Computed values

formula; space group; case; theory; result
HfMoCSi; R3m; in the unit cell of TiMoCSi; DFT (LDA); "density of states N(E) averaged over approximately EF ± 0.2 eV 0.562 states/eV per atom; mean magnitude of the group velocity on the Fermi surface 3.806 10⁵ m/s"
Na3PS4; I-43m; +1.5% uniaxial strain along [111]; optB88-vdW; "total energy per atom referenced to zero strain -1.498 meV/atom; uniaxial stress (+ tensile, − compressive) -0.115 GPa"
TiSi; Cmmm; +1.5% biaxial strain in the (010) plane; RPBE; average volume per atom 15 Å³ per atom
Cu2CoSnSe4; Fmm2; at 3 GPa; DFT-PBEsol; magnetic moment per atom 0.0 Bohr magnetons per atom
Pd2Ni6Ge7Si; Pm; -; SevenNet-0 (machine-learned potential); "Hill shear modulus 27.87 GPa; aggregate Young's modulus Y (VRH) 78.25 GPa; polycrystalline Poisson's ratio ν (Hill average) 0.404; polycrystalline longitudinal sound velocity 4.633 km s⁻¹; vt (polycrystal) 1.859 km s⁻¹; Debye temperature derived from elastic moduli 259.0 K"
LaScAlN3; P3m1; -; PET-MAD-S 1.6 (machine-learned potential); lowest ω_opt(Γ) (< 0 if imaginary) 105.6 1/cm
ZnPtF6; R-3; uniaxial strain ∥ [11-20]: -0.5%; HSE06@PBE; theoretical energy gap 4.3 eV
KY2AgO4; C2/m; -; DFT-PBEsol; "cell parameter a 11.78 angstrom; unit cell dimension b 3.428 angstrom; lattice parameter c 5.967 angstrom; density 5.443 g/cc; average nearest-neighbor distance 2.350 angstrom; interaxial angle β in the conventional cell 100.2 °"